formula	symmetry	case	method	remark	result
interstitial H in the subsurface of Si/Ti-terminated TiSi(210)	-	axes b < c < a, the most weakly bound atom of an adsorbed layer of 10.3 H atoms/nm² (10 per cell), with the others left on the surface, most stable site up to 2.15 Å deep	rev-vdW-DF2	-	vibrational frequency of H in the fixed host (lowest of three modes) 965 cm⁻¹; vibrational frequency of H in the fixed host (middle of three modes) 1024 cm⁻¹; vibrational frequency of H in the fixed host (highest of three modes) 1090 cm⁻¹
Cl-covered Si₀.₅Ge₀.₅(100) surface (2×1, 1 Cl on each dimer atom)	-	etch step (*Ge)GeCl3 + HCl(g) → *GeH + GeCl4(g) (HCl breaking the last Ge-Ge back bond; once the site has reacted with 2 Cl2), before its 2.57 Å bond breaks, the reacting Ge has bonded neighbors Cl at 2.17, 2.17, 2.18 Å and Ge at 2.57 Å, simulation cell area 1.22 nm²	r2SCAN+rVV10	includes the strain of a crowded layer; its k-points omit Γ, so the gap may be too wide; one random arrangement of the alloy	computed gap of the thin slab with its surface states (before the step) 1.57 eV
SiH₂I₂ adsorbed on Si-terminated IrSi(011) (b < a < c) precovered with 7.6 Si nm⁻²	-	1.57 nm² surface supercell	rev-vdW-DF2	this method missed its lab check on clean surfaces	adsorption energy (negative if bound) -0.61 eV
electron-induced heterolytic dissociation NbCl₅(OH₂) → NbCl₅⁻ + H₂O⁺ in the gas phase	-	-	CCSD(T)//ωB97X-D3(BJ)	not checked against measurements	thermochemical threshold energy at 0 K 9.96 eV
non-crystalline Ga-Zn oxide of metal composition Ga:Zn = 5:1	-	O atom (bonded to 3 Ga at 1.91 to 2.07 Å), quenched structure 6, no defects	DFT (r2SCAN)	such values missed their lab check; a learned potential made the glass	quadrupole coupling C_Q of ¹⁷O 4.70 MHz; field-gradient asymmetry η 0.37
gas-phase reaction Si(CH₃)₃(N(CH₃)₂) + PH₃ → CH₃N(CH₃)Si(CH₃)₂PH₂ + CH₄	-	-	PW6B95-D3(BJ)//ωB97X-D3(BJ)	-	reaction enthalpy at 298 K -29.5 kJ/mol
O-adsorbed NiSi(010) (14.2 atoms/nm² on the bare surface, Pnma setting with b shortest)	-	surface unit cell of 1.13 nm²	r2SCAN+rVV10	a rebuilt layer, which a real surface needn't reach; the starting surface has a lower form	number of broken back bonds in the cell 45
rhombohedral MoS₂	-	I-for-S substitution, Wyckoff 3a site, 3-fold coordinated by Mo, mean neighbour distance 2.40 Å	r2SCAN+rVV10 with HSE06 band edges	this method missed its lab check	highest stable charge 1 e
gas-phase addition MoO2Br2 + SiH3N(CH3)2 → MoO(N(CH3)2)(SiH3O)Br2	-	-	r2SCAN-D4//ωB97X-D3(BJ)	not checked against measurements	reaction enthalpy at 298 K -89.4 kJ/mol
an interstitial N2 molecule in amorphous In-Ga oxide (In:Ga = 2:1)	-	-	HSE06 (relaxed in HSE06)	a learned potential made the glass; not checked against measurements; a lower hop is often missed; one hop doesn't show how mobile it is	standard deviation over sites beside voids of the lowest single-hop barrier (charge 0, N2 moves to another place) 0.62 eV
m-HfO₂	-	C-Cu pair (C(O)–Cuᵢ), charge 0, spin 1/2, on the O site with 4 Hf at a mean 2.20 Å, about C1 symmetry, nucleus: Cu with 1 C at 1.87 Å, 2 O at 1.91 to 1.98 Å and 3 Hf at 2.59 to 2.72 Å, part of the defect, 1.87 Å from the atom with the most spin	PBEsol on HSE06 geometries	not checked against measurements; the sign means little, as η is near 1	quadrupole coupling eQVzz/h of ⁶³Cu 36.8 MHz
wurtzite AlN	P6₃mc	O-Zr pair (O(N)–Zr(Al)), global-minimum configuration found for each charge state	DFT (r2SCAN)	the spin is unsure; not checked against measurements	lowest principal value of the elastic dipole (positive if it expands the crystal) (charge 0) 6.8 eV; middle principal value of the elastic dipole (positive if it expands the crystal) (charge 0) 11.9 eV; highest principal value of the elastic dipole (positive if it expands the crystal) (charge 0) 18.9 eV